{"compound": "rubidium sodium holmium oxide RbNaHo2O4", "space_group": "#187", "method": "DFT (r2SCAN)", "remark": "4f moments left out", "magnetic moment [μB/atom]": 0.00}
{"compound": "Pm-Al compound PmAl3", "space_group": "#166", "method": "DFT (r2SCAN)", "remark": "4f moments left out", "magnetic moment [μB/atom]": 0.00}